Computed values

1. 4H-SiC, silicon on the carbon site paired with silicon on the carbon site (Si_C–Si_C), 4H polytype, charge +1, spin 1/2, on the hexagonal site of C and the hexagonal site of C, about Cs symmetry, nucleus: C with 4 Si at 1.87 to 1.90 Å, 3.22 Å from the atom with the most spin, mean of 2 alike: HSE06 hybrid DFT ¹³C hyperfine tensor eigenvalue with the smallest absolute value 6.16 MHz, middle principal component of the carbon-13 HFC tensor (ordered by magnitude) 6.36 MHz, principal ¹³C hyperfine coupling constant of largest magnitude 36.7 MHz, core-polarization contribution to the ¹³C isotropic hyperfine coupling constant -11.7 MHz
2. diamond (C), substitutional technetium atom (Tc_C), charge +1, spin 1, about Td symmetry, nucleus: C with 4 C at 1.52 to 1.55 Å, 3.93 Å from the atom with the most spin, mean of 12 alike: HSE06 hybrid DFT ¹³C hyperfine tensor eigenvalue with the smallest absolute value 0.60 MHz, middle principal component of the carbon-13 HFC tensor (ordered by magnitude) 0.69 MHz, principal ¹³C hyperfine coupling constant of largest magnitude 2.00 MHz, core-polarization contribution to the ¹³C isotropic hyperfine coupling constant -0.13 MHz